DFT results

## Rb8I3Br4 [C2/m]
r2SCAN+rVV10 results
mean Bader charge (Rb): 0.80 e
mean Bader charge (I): -0.83 e
mean Bader charge (Br): -0.86 e